DFT results

Zn₃PAs (P6̄m2) by PBEsol -> average volume per atom 19.5 A^3/atom
TaSnS4 (P2/m), on the lattice of TaSnSe4 by PBE+D3(BJ) -> D(E_F) 0.486 states/eV per atom
Sn₃Ge₄Si₃ (Cm), under biaxial strain of -2% in the (001) plane by GFN1-xTB (tight binding) -> E_strain 6.719 meV/atom, mean biaxial stress (tension positive) -1.968 GPa
Nb₅TaAs₂P₄ (Imm2), -1% [001] uniaxial strain by SevenNet-0 (machine-learned potential) -> E_strain 0.717 meV/atom, uniaxial stress (tension positive) -1.382 GPa
Al₄Te₂SeS (P3m1), -2% [11̄00] uniaxial strain by PBE+D3(BJ) -> calculated direct gap E_g,dir 1.316 eV
Al₃Ta₃C₅ (P6₃/mmc) by rSCAN -> N(E) within ~0.4 eV of E_F 0.244 states/eV per atom
SnSiO₄ (Cmmm), +4.5% shear, axes [001] and [010] by rev-vdW-DF2 -> hole eff. mass (directional harmonic avg.) 1.546 m0, E_strain 4.571 meV/atom, shear stress 3.177 GPa
Sn₄KP₃O₁₂ (R3c), under biaxial strain of -2.4% in the (0001) plane by revTPSS -> hole eff. mass (directional harmonic avg.) 2.177 m0
Hg3ZnS2Se2 (Cm) by MACE-MPA-0 (machine-learned potential) -> ΔH_f -0.30 eV atom⁻¹
WMoGe2Si2 (Amm2), +0.5% biaxial strain in the (001) plane by PBE -> d_max from Mo to its first coordination shell 2.741 angstrom, out-of-plane strain ε_⊥ for the (001) orientation -0.206 %
ZrHf₃S₈ (P2/m) by LDA -> calculated E_g 0.61 eV
Mo₄SeTe₇ (P3m1) by LDA -> elastic constant C13 14.15 GPa, elastic constant C33 50.66 GPa, elastic constant C44 20.80 GPa, Hill-averaged Poisson ratio 0.206